According to GGA-PBEsol, rocksalt SnP has a density of states within about 0.2 eV of the Fermi level of 0.325 states/eV per atom and a mean Fermi velocity of 13.88 10⁵ m/s. At the GGA-PBE level, MoCu₂Al in F4̄3m (on the lattice of NiCu2Al) shows a density of states within about 0.2 eV of the Fermi level of 0.926 states/eV per atom, a mean Fermi velocity of 2.437 10⁵ m/s, a spin polarisation near the Fermi level of 8.99 %, a Drude plasma energy (mean over directions) of 3.820 eV and a resistivity times mean free path, ρλ (mean over directions) of 8.909 10⁻¹⁶ Ω m².